According to r2SCAN, orthorhombic GaBa<sub>2</sub>Ge<sub>3</sub> (Fmmm) has an ε″ (interband, 3 eV) of 11 and an ε″ (interband, 5 eV) of 6.4.
At the r2SCAN level, orthorhombic MnNbTaB<sub>4</sub> (Imm2) shows an ε″ (interband, 0.5 eV) of 47, an ε″ (interband, 0.75 eV) of 47, an ε″ (interband, 1 eV) of 45, an ε″ (interband, 1.25 eV) of 34, an ε″ (interband, 1.5 eV) of 27 and an ε″ (interband, 2 eV) of 21.
At the r2SCAN level, HfZnGe2 (P4/nmm) shows an ε″ (interband, 0.5 eV) of 76, an ε″ (interband, 0.75 eV) of 43, an ε″ (interband, 1 eV) of 29, an ε″ (interband, 1.25 eV) of 27, an ε″ (interband, 1.5 eV) of 29 and an ε″ (interband, 2 eV) of 26.
At the r2SCAN level, rhombohedral Au<sub>2</sub>SbTe (R3m) shows an ε″ (interband, 0.5 eV) of 89, an ε″ (interband, 0.75 eV) of 83, an ε″ (interband, 1 eV) of 54, an ε″ (interband, 1.25 eV) of 52, an ε″ (interband, 1.5 eV) of 48 and an ε″ (interband, 2 eV) of 27.
According to r2SCAN, tetragonal Ga<sub>3</sub>RuNi<sub>2</sub> (P4/mmm) has an ε″ (interband, 3 eV) of 8.9 and an ε″ (interband, 5 eV) of 9.9.
At the r2SCAN level, Ca2Pt6Si3 (P-62m) shows an ε″ (interband, 0.5 eV) of 56, an ε″ (interband, 0.75 eV) of 42, an ε″ (interband, 1 eV) of 35, an ε″ (interband, 1.25 eV) of 21, an ε″ (interband, 1.5 eV) of 20 and an ε″ (interband, 2 eV) of 18.
At the r2SCAN level, tetragonal SnPd<sub>4</sub>BaAs<sub>2</sub> (P4/mmm) shows an ε″ (interband, 3 eV) of 7.7 and an ε″ (interband, 5 eV) of 7.2.
According to r²SCAN+rVV10, tetragonal AuLa<sub>3</sub>N (P4/mbm) has an ε″ (interband, 3 eV) of 6.0 and an ε″ (interband, 5 eV) of 7.0.
According to r2SCAN, CaPd5P2 (Immm) has an ε″ (interband, 0.5 eV) of 84, an ε″ (interband, 0.75 eV) of 41, an ε″ (interband, 1 eV) of 24, an ε″ (interband, 1.25 eV) of 17, an ε″ (interband, 1.5 eV) of 15 and an ε″ (interband, 2 eV) of 13.
According to r2SCAN, orthorhombic AlNb<sub>4</sub>C<sub>2</sub> (Cmcm) has an ε″ (interband, 0.5 eV) of 56, an ε″ (interband, 0.75 eV) of 42, an ε″ (interband, 1 eV) of 34, an ε″ (interband, 1.25 eV) of 25, an ε″ (interband, 1.5 eV) of 25 and an ε″ (interband, 2 eV) of 22.
At the r2SCAN level, tetragonal ZnPtRhZr (I-4m2) shows an ε″ (interband, 3 eV) of 14 and an ε″ (interband, 5 eV) of 12.
According to r2SCAN, orthorhombic AlAgLi<sub>4</sub> (Immm) has an ε″ (interband, 0.5 eV) of 57, an ε″ (interband, 0.75 eV) of 65, an ε″ (interband, 1 eV) of 36, an ε″ (interband, 1.25 eV) of 18, an ε″ (interband, 1.5 eV) of 12 and an ε″ (interband, 2 eV) of 7.9.
At the r2SCAN level, Ba4Mg (I4/mmm) shows an ε″ (interband, 3 eV) of 4.9 and an ε″ (interband, 5 eV) of 1.7.
At the r2SCAN level, Cr2SiB2 (Cmmm) shows an ε″ (interband, 0.5 eV) of 21, an ε″ (interband, 0.75 eV) of 20, an ε″ (interband, 1 eV) of 22, an ε″ (interband, 1.25 eV) of 17, an ε″ (interband, 1.5 eV) of 20 and an ε″ (interband, 2 eV) of 33.
According to r2SCAN, tetragonal Zn<sub>2</sub>Ag<sub>3</sub>Mg (P4/mmm) has an ε″ (interband, 3 eV) of 12 and an ε″ (interband, 5 eV) of 2.5.
According to r2SCAN, RuIrP (F-43m) has an ε″ (interband, 0.5 eV) of 46, an ε″ (interband, 0.75 eV) of 52, an ε″ (interband, 1 eV) of 17, an ε″ (interband, 1.25 eV) of 9.7, an ε″ (interband, 1.5 eV) of 5.4 and an ε″ (interband, 2 eV) of 5.0.
According to r2SCAN, Sc2Ni2Si3 (Cmcm) has an ε″ (interband, 0.5 eV) of 36, an ε″ (interband, 0.75 eV) of 27, an ε″ (interband, 1 eV) of 25, an ε″ (interband, 1.25 eV) of 25, an ε″ (interband, 1.5 eV) of 26 and an ε″ (interband, 2 eV) of 23.
At the r²SCAN+rVV10 level, Rb2K3BaBr6 (C2/m) shows an ε″ (interband, 3 eV) of 0.13 and an ε″ (interband, 5 eV) of 0.04.
At the r2SCAN level, cubic RhFe<sub>7</sub> (Im-3m) shows an ε″ (interband, 3 eV) of 14 and an ε″ (interband, 5 eV) of 6.0.
At the r²SCAN+U level, SrAg3Mn4O12 (Im-3) shows an ε″ (interband, 0.5 eV) of 18, an ε″ (interband, 0.75 eV) of 16, an ε″ (interband, 1 eV) of 8.9, an ε″ (interband, 1.25 eV) of 4.5, an ε″ (interband, 1.5 eV) of 3.9 and an ε″ (interband, 2 eV) of 4.4.
At the r2SCAN level, hexagonal ordered Mg<sub>1.5</sub>Hg<sub>1.5</sub>Pd (P-62m) shows an ε″ (interband, 0.5 eV) of 80, an ε″ (interband, 0.75 eV) of 88, an ε″ (interband, 1 eV) of 77, an ε″ (interband, 1.25 eV) of 40, an ε″ (interband, 1.5 eV) of 29 and an ε″ (interband, 2 eV) of 13.
At the r2SCAN level, tetragonal ZnAu<sub>2</sub>MgLa (I-4m2) shows an ε″ (interband, 0.5 eV) of 85, an ε″ (interband, 0.75 eV) of 47, an ε″ (interband, 1 eV) of 35, an ε″ (interband, 1.25 eV) of 22, an ε″ (interband, 1.5 eV) of 15 and an ε″ (interband, 2 eV) of 13.
At the r2SCAN level, hexagonal Al<sub>3</sub>Cu<sub>2</sub>PdZr<sub>3</sub> (P-62m) shows an ε″ (interband, 3 eV) of 12 and an ε″ (interband, 5 eV) of 9.2.
At the r2SCAN level, tetragonal AlNb<sub>14</sub>Ta (P4/mmm) shows an ε″ (interband, 0.5 eV) of 97, an ε″ (interband, 0.75 eV) of 75, an ε″ (interband, 1 eV) of 52, an ε″ (interband, 1.25 eV) of 40, an ε″ (interband, 1.5 eV) of 30 and an ε″ (interband, 2 eV) of 18.